First-principles data

Hg₃Zn₅S₆Te₂ [P3m1], ε_[0001] = -0.5%, uniaxial by r2SCAN -> energy relative to the unstrained cell 0.169 meV/atom, uniaxial stress, positive in tension -0.453 GPa
Mg₂LuTaO₆ [R3] by MACE-MPA-0 (machine-learned potential) -> shear modulus (Hill average) 82.86 GPa, Young's modulus (Hill average) 210.2 GPa, elastic constant C11 271.7 GPa, elastic constant C12 105.8 GPa, elastic constant C13 91.47 GPa, elastic constant C33 243.6 GPa
RhBiS [P2₁3], 3 GPa by TASK (remark: doubtful) -> electron effective mass 0.46 m_e
ScS₄ [P4/mcc] by WC (remark: doubtful) -> density of states within about 0.2 eV of the Fermi level 0.281 states/eV per atom